Simulation summary

According to PET-MAD-S 1.6 (machine-learned potential), tetragonal At3Tl2 (space group I4_1/amd) has a wavenumber of the lowest-lying optical phonon at the Brillouin zone centre (negative if imaginary) of 15.99 cm⁻¹.